DFT results

K2NaCl3 [P-3m1], P3m1 order with 17% unlike pairs by DFT (PBE) → configurational energy relative to the ordered P-3m1 structure containing 33% unlike pairs -0.103 meV atom⁻¹